transition-state theory on rev-vdW-DF2//r²SCAN+rVV10 gives the reaction [C6H15O3Si]* + Hf(NEtMe)4 → NEtMe* + [C6H15O3Si]Hf(NEtMe)3* (Hf(NEtMe)4 = tetrakis(ethylmethylamido)hafnium) at a full inhibitor layer of trimethoxy(propyl)silane (bound by Si(nPr)(OMe)3 → SiC6H15O3* + ½ H2; 1.9 per nm²) on bare (0001) face of ruthenium (A = 1.57 nm², P = 10 Pa) (remark: not checked against measurements; with estimated vibrations) a base-10 logarithm of the per-site net rate in s⁻¹ at 150 °C, assuming no competing reactions of -31.7, a base-10 logarithm of the per-site net rate in s⁻¹ at 250 °C, assuming no competing reactions of -27.0 and a base-10 logarithm of the per-site net rate in s⁻¹ at 350 °C, assuming no competing reactions of -23.8.